First-principles data

niobium silicide (NbSi) [Fm-3m, No. 225]
functional: MACE-MPA-0 (machine-learned potential)
ΔE relative to Cmcm: 357.4 meV/atom

CoB (cobalt monoboride) [Pnma, No. 62]
functional: RPA@r2SCAN
ΔE relative to Cmcm: -14.11 meV/atom

wolframite-type MgMoO4 [P2/c]
functional: MS1
remark: doubtful: it includes the strain energy of another functional's geometry
ΔE relative to Cmcm: 19.92 meV/atom

ZrSi₂ (zirconium disilicide) [I4/mmm, No. 139]
functional: MACE-MPA-0 (machine-learned potential)
ΔE relative to Cmcm: 244.8 meV/atom

ZrSi (zirconium monosilicide) [F-43m, No. 216]
functional: PET-OMAD-S (machine-learned potential)
ΔE relative to Cmcm: 1501 meV/atom

FeB-type hafnium monosilicide [Pnma, No. 62]
functional: r2SCAN-L
remark: doubtful: it includes the strain energy of another functional's geometry
ΔE relative to Cmcm: -4.57 meV/atom

NiB (nickel monoboride) [I4₁/amd, No. 141]
functional: WC
remark: doubtful: it includes the strain energy of another functional's geometry
ΔE relative to Cmcm: 13.78 meV/atom

cristobalite-type aluminum orthophosphate [I-4, No. 82]
functional: OFR2
ΔE relative to Cmcm: -15.30 meV/atom

akimotoite (magnesium metasilicate) [R-3, No. 148]
functional: SCAN+rVV10
ΔE relative to Cmcm: -132.7 meV/atom